Simulation summary

- ZnInGaO4 (R3m), Li on In's site, ordered model, charge -2: HSE (remark: rough, as an atom is too loosely held to be harmonic) harmonic lithium–oxygen stretch constant for the 3 closest oxygen atoms -0.8 eV/Å², bond-stretching force constant k between Li and its 4th through 6th closest O atoms -0.9 eV/Å²
- bixbyite In2O3 (Ia-3), Li on In's site, C2-symmetric In site, charge -2: r²SCAN (remark: rough, as an atom is too loosely held to be harmonic) harmonic lithium–oxygen stretch constant for the 2 closest oxygen atoms 0.4 eV/Å², k_stretch(Li–O) for the 3rd–4th nearest O -0.9 eV/Å², bond-stretching force constant k between Li and its 5th through 6th closest O atoms -0.9 eV/Å²